With HSE06 + spin-orbit coupling, we obtain for the AlSb₀.₅₆₂₅As₀.₄₃₇₅/Ga₀.₆₂₅In₀.₃₇₅As heterojunction, coherently strained to (001)-oriented InP an Ec(In₀.₃₇₅Ga₀.₆₂₅As) - Ec(AlAs₀.₄₃₇₅Sb₀.₅₆₂₅) of -0.858 eV, an Ev(AlAs₀.₄₃₇₅Sb₀.₅₆₂₅) - Ev(In₀.₃₇₅Ga₀.₆₂₅As) of -0.020 eV, a calculated band gap of AlSb0.5625As0.4375 of 1.480 eV and a calculated band gap of Ga0.625In0.375As of 0.602 eV. Calculations on the interface between Sb(0001) and matlockite-structured BiOCl(001) with r²SCAN+rVV10 with HSE06 band edges yield an electron barrier height of 0.16 eV. Calculations on Pb3W on amorphous ZrO2 with r2SCAN (remark: a learned potential made the glass) yield a Φm of the separated electrode of 3.852 eV and an unrelaxed Wad of 0.354 J/m^2. Calculations on palmierite-type Sr₃V₂O₈(011̄2) covered by rutile-type IrO₂(100) with r²SCAN+rVV10 with HSE06 band edges (remark: this method failed a lab check: a barrier's change between two metals on one substrate) yield an electron barrier height of 2.57 eV and a hole barrier height of 2.66 eV. Calculations on GaSb/In0.6875Ga0.3125As0.6875Sb0.3125 on GaSb(110) with HSE06 + spin-orbit coupling yield an Ec(In₀.₆₈₇₅Ga₀.₃₁₂₅As₀.₆₈₇₅Sb₀.₃₁₂₅) - Ec(GaSb) of -0.766 eV, an Ev(GaSb) - Ev(In₀.₆₈₇₅Ga₀.₃₁₂₅As₀.₆₈₇₅Sb₀.₃₁₂₅) of 0.313 eV, a calculated band gap of GaSb of 0.593 eV and a calculated band gap of In₀.₆₈₇₅Ga₀.₃₁₂₅As₀.₆₈₇₅Sb₀.₃₁₂₅ of 0.141 eV. With HSE06 + spin-orbit coupling, we obtain for the InP/In₀.₆₈₇₅Al₀.₀₆₂₅Ga₀.₂₅As heterojunction, coherently strained to (001)-oriented InP an Ec(In₀.₆₈₇₅Al₀.₀₆₂₅Ga₀.₂₅As) - Ec(InP) of -0.321 eV, an Ev(InP) - Ev(In₀.₆₈₇₅Al₀.₀₆₂₅Ga₀.₂₅As) of -0.463 eV, a calculated band gap of InP of 1.384 eV and a calculated band gap of In₀.₆₈₇₅Al₀.₀₆₂₅Ga₀.₂₅As of 0.600 eV. Calculations on the interface between Na(110) and rutile-structured SnO₂(110) with r²SCAN+rVV10 with HSE06 band edges yield an electron barrier height of -0.78 eV. With r²SCAN+rVV10, we obtain for Bi(0001) on CoSi(001) (FeSi structure) an ideal work of separation of 1.09 J/m^2, a contact angle (CA) of 0 degrees and a metal–substrate distance of 2.28 Å. With r²SCAN+rVV10, we obtain for the interface between In(101) and Al-ended 211 MAX-structured Nb₂AlC(0001) an ideal work of separation of 1.80 J/m^2, a work of adhesion (lesser of the work of separation and twice the metal surface energy) of 1.03 J/m^2, a contact angle (CA) of 0 degrees and a metal–substrate distance of 2.56 Å. Calculations on orthorhombic LaGaO₃(100) covered by orthorhombic ZrGe₂(001) with r²SCAN+rVV10 with HSE06 band edges (remark: this method failed a lab check: a barrier's change between two metals on one substrate) yield an electron barrier height of 1.98 eV and a hole barrier height of 3.52 eV. Calculations on 1L-PbBi₂Te₄/1L-ZrSeS with r²SCAN+rVV10 yield a binding energy Eb of 13.40 meV Å⁻², a d_int of 3.462 Å and an interface dipole of -0.122 eV. With r²SCAN+rVV10, we obtain for Au(111) on Mo2N(100) (anti-anatase structure) an ideal work of separation of 2.76 J/m^2, a work of adhesion (lesser of the work of separation and twice the metal surface energy) of 2.45 J/m^2, a contact angle (CA) of 0 degrees and a metal–substrate distance of 2.39 Å. Calculations on the CaHf₀.₂₅Zr₀.₇₅O₃/Ba₀.₅Sr₀.₅Sn₀.₅Ti₀.₅O₃ heterojunction, coherently strained to (001)-oriented SrTiO₃ with a dielectric-dependent hybrid + spin-orbit coupling (remark: this method failed a lab check: barrier for electrons) yield an Ec(Ba₀.₅Sr₀.₅Sn₀.₅Ti₀.₅O₃) - Ec(CaZr₀.₇₅Hf₀.₂₅O₃) of -0.997 eV. Calculations on Mg(0001) on TiSi-ended Ti5Si3(0001) (Mn5Si3 structure) with r²SCAN+rVV10 yield an ideal work of separation of 1.86 J/m^2, a work of adhesion (lesser of the work of separation and twice the metal surface energy) of 1.33 J/m^2, a contact angle (CA) of 0 degrees and a metal–substrate distance of 2.15 Å. With r²SCAN+rVV10, we obtain for the tetragonal Co₂B(110)/orthorhombic TiSi(001) interface an ideal work of separation of 3.96 J/m^2, a shortest interatomic distance across the interface of 2.22 Å and a contact potential Vc of 0.71 eV. Calculations on C2/c Ta2O5(100) on monolayer WS2 with r²SCAN+rVV10 (remark: an idealized interface; this method failed its lab check) yield an inverse areal capacitance of the interface with ions free to relax of 9.0 m²/F and a relaxed-ion equivalent oxide thickness change ΔEOT of 3.1 Å.